When the Ti–Zr complex (TiHf–ZrHf) in ferroelectric orthorhombic hafnium dioxide (charge +1, spin 1/2, about C1 symmetry, nucleus: Ti with 7 O at 1.88 to 2.27 Å, part of the defect, 2.15 Å from the atom with the most spin) is calculated with PBEsol on HSE06 geometries (remark: transition-metal guests' couplings missed their lab check; a lower, rearranged state exists; much of the isotropic part may be the PAW potential's error; the electron may be partly the host's own; the orbital term is left out, and may be large), the isotropic ⁴⁷Ti hyperfine coupling a is 2.69 MHz.